First-principles data

We ran r²SCAN+rVV10 on BaTe3 (101) on K2Se (111) and found that its W_sep is 0.32 J/m², its shortest nearest-neighbour distance across the interface is 3.24 Å and its dipole potential step across the interface is 1.26 eV.
We ran HSE06 + SOC on In0.625Al0.1875Ga0.1875P/GaAs0.6875P0.3125 on GaAs0.6875P0.3125(001) and found that its CBO (GaAs0.6875P0.3125 − In0.625Al0.1875Ga0.1875P) is 0.034 eV, its VBO (In0.625Al0.1875Ga0.1875P − GaAs0.6875P0.3125) is -0.368 eV, its calculated energy gap of In0.625Al0.1875Ga0.1875P is 2.050 eV and its calculated energy gap of GaAs0.6875P0.3125 is 1.716 eV.
We ran r²SCAN on YTe/4H-SiC (0001) and found that its areal energy density of the interface is 1.48 J/m².
We ran r²SCAN+rVV10 with HSE06 band edges on AlAs (111)A on top of La2O2S (0001) and found that its VBO (AlAs − La2O2S) is 2.46 eV and its CBO (AlAs − La2O2S) is 0.35 eV.
When the InAs0.4375P0.5625/In0.8125Ga0.1875As heterojunction, (001) orientation, at the in-plane lattice constant of InP is calculated with HSE06 + SOC, the CBO (In0.8125Ga0.1875As − InAs0.4375P0.5625) is -0.225 eV, the VBO (InAs0.4375P0.5625 − In0.8125Ga0.1875As) is -0.250 eV, the calculated energy gap of InAs0.4375P0.5625 is 0.896 eV and the calculated energy gap of In0.8125Ga0.1875As is 0.421 eV.
We ran r²SCAN with hybrid band edges on an a-P0.8Ta0.2O2.5/4H-SiC gate stack (remark: a learned potential made the glass) and found that its VBO (4H-SiC − P0.8Ta0.2O2.5) is 1.197 eV.
We ran r²SCAN on VPd3/β-Ga2O3 (010) and found that its areal energy density of the interface is 1.25 J/m².
When largely disordered Ba3Mo on amorphous Al2O3 with 7 O/nm² between them is calculated with r²SCAN (remark: a learned potential made the glass; this method failed its lab check), the effective work function is 2.960 eV.
We ran r²SCAN with hybrid band edges on an a-ZrO1.22N0.52/4H-SiC gate stack (remark: a learned potential made the glass) and found that its VBO (4H-SiC − ZrO1.22N0.52) is 1.195 eV.
When VPt2/InP (110) is calculated with r²SCAN, the areal energy density of the interface is 0.64 J/m².
We ran r²SCAN+rVV10 on Ca3SnO (110) on CaF2 (110) and found that its W_sep is 1.04 J/m², its shortest nearest-neighbour distance across the interface is 2.21 Å and its dipole potential step across the interface is 1.32 eV.
We ran a dielectric-dependent hybrid + SOC on the SrZr0.25Ti0.75O3/LaAl0.25Ga0.75O3 heterojunction, (001) orientation, at the in-plane lattice constant of SrZr0.25Ti0.75O3 (remark: this method failed a lab check: barrier for electrons) and found that its CBO (LaAl0.25Ga0.75O3 − SrZr0.25Ti0.75O3) is 2.170 eV.
We ran r²SCAN with HSE06 band edges on Cd3Bi deposited on a-ZrO2 (remark: a learned potential made the glass; doubtful) and found that its p-type Schottky barrier is 3.879 eV.
When ScAlN2 (010) [wurtzite (10-10)] on Rb2PtS2 (001) is calculated with r²SCAN+rVV10, the W_sep is 0.57 J/m², the shortest nearest-neighbour distance across the interface is 2.83 Å and the dipole potential step across the interface is 1.77 eV.
We ran r²SCAN+rVV10 on TaB2 (10-11) on Te (10-10) (remark: this method failed a lab check: work of separation) and found that its W_sep is 1.11 J/m².
We ran dielectric-dependent PBE0 on an a-Zr0.9Ti0.1O2/GaN gate stack (remark: a learned potential made the glass) and found that its calculated E_g of the dielectric is 5.527 eV.
We ran r²SCAN with HSE06 band edges on LuSi/4H-SiC (0001) (remark: this method failed its lab check) and found that its n-type Schottky barrier is 1.16 eV and its p-type Schottky barrier is 1.98 eV.
When crystalline NbRu on amorphous HfO2 is calculated with r²SCAN with HSE06 band edges (remark: a learned potential made the glass; doubtful), the p-type Schottky barrier is 3.92 eV.
We ran r²SCAN+rVV10 with HSE06 band edges on the Sc (10-10)–1L-h-BN interface and found that its n-type Schottky barrier is 1.599 eV and its p-type Schottky barrier is 4.022 eV.
We ran r²SCAN on Gd/AlGaSb2 (001) and found that its areal energy density of the interface is -2.37 J/m².
When an a-AlO1.09N0.27/GaN gate stack is calculated with r²SCAN with hybrid band edges (remark: a learned potential made the glass; this method failed a lab check: barrier for electrons), the CBO (AlO1.09N0.27 − GaN) is 2.179 eV.
When YbPd (110) on YScO3 (001) is calculated with r²SCAN+rVV10 with HSE06 band edges (remark: this method failed a lab check: a barrier's change between two metals on one substrate), the n-type Schottky barrier is 2.56 eV and the p-type Schottky barrier is 3.75 eV.
When crystalline W deposited on a-HfSiO4, with 4.5 O/nm² at the interface is calculated with r²SCAN with HSE06 band edges (remark: a learned potential made the glass; doubtful), the p-type Schottky barrier is 3.994 eV.
We ran HSE06 + SOC on the In0.625Al0.375As/GaAs0.375Sb0.625 heterojunction, (001) orientation, at the in-plane lattice constant of GaAs0.375Sb0.625 and found that its CBO (GaAs0.375Sb0.625 − In0.625Al0.375As) is 0.130 eV, its VBO (In0.625Al0.375As − GaAs0.375Sb0.625) is -0.633 eV, its calculated energy gap of In0.625Al0.375As is 1.119 eV and its calculated energy gap of GaAs0.375Sb0.625 is 0.616 eV.